Formula, Case, Functional, Remark, ⁶⁷Zn NQCC (C_Q) [MHz]
amorphous InGaZnO₄ generated with a cooling rate of 3 K/ps, "Zn atom (bonded to 4 O and 1 H; to 5 O without the defect; 1.92 Å from the defect) at interstitial H (charge -1; as H on metal; nearest metals In at 1.9 Å, Zn at 1.9 Å, Zn at 2.5 Å, In at 3.2 Å and In at 3.3 Å)", LAK on r2SCAN geometries, "such values missed their lab check; a learned potential made the glass; usually not the lowest form at this charge; includes a lasting rearrangement of the glass; the sign means little, as η is near 1", 17.3